## InAl3N4 (indium aluminum nitride) [P3m1], biaxial ε∥ = +1.6%, (0001) plane
LDA results
cell volume per atom: 11.6 Å^3/atom